Task: estimate the RPBE result for aluminum incorporated on the ruthenium sublattice at the Σ5 (310) symmetric tilt grain boundary about [001] in CsCl-type RuAl (1.18 solutes per nm² of boundary) (remark: not checked against measurements).
Answer: segregation energy from the same sort of site in bulk RuAl (negative if bound) (most stable site) -0.98 eV